| Formula | Space group | System | Theory | Result |
|---|---|---|---|---|
| NiNbTe2 | Pmna | - | r2SCAN | cell volume per atom 23.8 Å³ per atom |
| Zr3Rh2PtSn3 | Imm2 | - | r2SCAN | enthalpy of formation -0.91 eV atom⁻¹ |
| Cu2CoSnS4 | I-42m | - | r2SCAN | calculated E_gap 0.42 eV |
| IrSiS | Pc | - | r2SCAN+rVV10 | cell volume per atom 15.7 Å³ per atom |
| Tl2HfSe3 | P2_1/m | - | r2SCAN | net magnetization 0.00 Bohr magnetons per atom |
| Fe2GaAl3 | P4mm | - | r2SCAN | shear modulus G 108 GPa; Young's modulus E 251 GPa |
| PdIn4Br4 | P-43m | - | optB86b-vdW | mass density 5.23 g/cm3; ΔE vs. competing phases 211 meV per atom |
| CrThI4Br2 | Immm | - | r2SCAN+U | largest atomic magnetic moment 3.76 μB; magnetic polarization J 0.00 T; E(lowest non-FM order) − E(FM) -1 meV per magnetic atom |
| rubidium hexafluoroscandate | R-3 | - | r2SCAN | enthalpy of formation -3.54 eV atom⁻¹ |
| chalcopyrite manganese silicon phosphide | - | - | r2SCAN+rVV10 | mass density 3.10 g/cm3; ΔE vs. competing phases 2 meV per atom; E_coh 4.22 eV atom⁻¹ |
| Ti8O11 | C2/m | - | r2SCAN+U | enthalpy of formation -2.98 eV atom⁻¹ |
| vanadium oxydifluoride | P4/nmm | kelvin: 600 | PBEsol+DMFT on the frontier bands at 600 K, paramagnetic | paramagnetic gap from DMFT on the frontier bands 3.8 eV; screened local moment along a single axis in paramagnetic frontier-band DMFT 1 μB; instantaneous m_loc along one axis (DMFT, frontier bands) 1 μB |